Simulation summary

BaPdSn₃ in I4mm, tetragonal, geometry optimized at the r²SCAN level by r2SCAN+SOC + Boltzmann transport with a constant mean free path (remark: the same calculation in r2SCAN missed its lab check; a component's sign depends on the scattering that is assumed) -> ordinary low-field Hall coefficient RH for B ∥ a at 295 K (negative for electrons) -1.12 ×10⁻¹⁰ m³/C, weak-field ordinary Hall constant at 295 K for a c-axis field (positive if hole-like) 3.75 ×10⁻¹⁰ m³/C, low-field ordinary Hall constant at 295 K, averaged over field directions (positive if hole-like) 0.504 ×10⁻¹⁰ m³/C
Hf₃Al₃C₅ in P6₃/mmc, hexagonal, geometry optimized at the r²SCAN level by r2SCAN + Boltzmann transport with a constant mean free path (remark: this method missed its lab check; so anisotropic that a polycrystal's value can lie far from the mean; numerically unsure, as it hardly conducts in one direction) -> ordinary low-field Hall coefficient RH for B ∥ a at 295 K (negative for electrons) -4.32 ×10⁻¹⁰ m³/C, weak-field ordinary Hall constant at 295 K for a c-axis field (positive if hole-like) -6.28 ×10⁻¹⁰ m³/C, low-field ordinary Hall constant at 295 K, averaged over field directions (positive if hole-like) -4.97 ×10⁻¹⁰ m³/C
ZrTi₂Ga₄ in I4/mmm, tetragonal, geometry optimized at the r²SCAN level by r2SCAN+SOC + Boltzmann transport with a constant mean free path (remark: the same calculation in r2SCAN missed its lab check; so anisotropic that a polycrystal's value can lie far from the mean) -> ordinary low-field Hall coefficient RH for B ∥ a at 295 K (negative for electrons) 3.07 ×10⁻¹⁰ m³/C, weak-field ordinary Hall constant at 295 K for a c-axis field (positive if hole-like) 1.41 ×10⁻¹⁰ m³/C, low-field ordinary Hall constant at 295 K, averaged over field directions (positive if hole-like) 2.52 ×10⁻¹⁰ m³/C
Sc₃MgRu₂ in P4/mmm, tetragonal, geometry optimized at the r²SCAN level by r2SCAN+SOC + Boltzmann transport with a constant mean free path (remark: the same calculation in r2SCAN missed its lab check) -> ordinary low-field Hall coefficient RH for B ∥ a at 295 K (negative for electrons) 4.43 ×10⁻¹⁰ m³/C, weak-field ordinary Hall constant at 295 K for a c-axis field (positive if hole-like) 0.044 ×10⁻¹⁰ m³/C, low-field ordinary Hall constant at 295 K, averaged over field directions (positive if hole-like) 2.97 ×10⁻¹⁰ m³/C